Simulation summary

Compound, System, Theory, Remark, Result
NH3 on hydroxylated α-Al2O3(0001) with 15.3 bridging OH per nm², "non-dissociative adsorption, θ = 0.73 nm⁻²", HSE06-D3//r²SCAN+rVV10, not checked against measurements, adsorption energy E_ads (negative = exothermic) -0.56 eV
ethylene glycol adsorbed on α-cristobalite SiO2(101) with 4.9 single silanols per nm², "non-dissociative adsorption, θ = 0.61 nm⁻²", ωB97M-V//r²SCAN+rVV10, the same calculation in r2SCAN+rVV10 missed its lab check, adsorption energy E_ads (negative = exothermic) -0.97 eV
"tBuNH2 adsorbed on Si(100)-(2×1), with one H on each dimer atom", "non-dissociative adsorption, θ = 0.85 nm⁻²", ωB97M-V//r²SCAN+rVV10, not checked against measurements, adsorption energy E_ads (negative = exothermic) -0.39 eV
atomic F on H-precovered Ir(211) (5.5 H/nm²), surface cell area 1.09 nm², optB88-vdW//rev-vdW-DF2, the same calculation in rev-vdW-DF2 missed its lab check on clean surfaces, "E_ads (negative if bound) -3.61 eV; E_ads − E_ads(clean surface), positive if weaker 0.61 eV"
H2S on fluorinated monoclinic ZrO2(-111) with 18.0 F/nm², "non-dissociative adsorption, θ = 0.75 nm⁻²", r²SCAN+rVV10, "not checked against measurements; the surface is metastable, as it has a lower form; a bond of the surface opens", adsorption energy E_ads (negative = exothermic) -0.64 eV
"SiBr4 on (1×1)-H/Ru(0001), H at fcc sites", "non-dissociative adsorption, θ = 0.99 nm⁻²", vdW-DF2, not checked against measurements, adsorption energy E_ads (negative = exothermic) -0.44 eV
"1,3-dimethylimidazol-2-ylidene adsorbed on hydroxylated monoclinic HfO2(-111), with 2.3 terminal OH and 2.3 bridging OH per nm²", "non-dissociative adsorption, θ = 0.76 nm⁻²", ωB97M-V//r²SCAN+rVV10, not checked against measurements, adsorption energy E_ads (negative = exothermic) -1.84 eV
"adsorption structure of H2S on bare, non-hydroxylated α-MoO3(010)", "non-dissociative adsorption, θ = 0.77 nm⁻²", rev-vdW-DF2//r²SCAN+rVV10, not checked against measurements, adsorption energy E_ads (negative = exothermic) -0.19 eV